DFT results

Si: the Si(001) surface with 1 Sb, 1 Si and 3 H added, structure 36d387 by PBEsol -> net change in energy since the start 0.25 eV